Computed values

r2SCAN on HSE06 geometries predicts that the Cd–In complex (Cd_Ga–In_Ga) in alpha-GaN (charge +1, spin 1, about C1 symmetry, nucleus: Ga with 4 N at 1.93 to 1.96 Å, 1.96 Å from the atom with the most spin) has an e²qQ/h for ⁶⁹Ga of 10.6 MHz and an atomic spin population (Voronoi partitioning) of -0.002 electrons.